First-principles data

Task: estimate the r2SCAN+rVV10 result for C13H5ClO9Ru3 (P-1).
Answer: calculated least direct gap 2.80 eV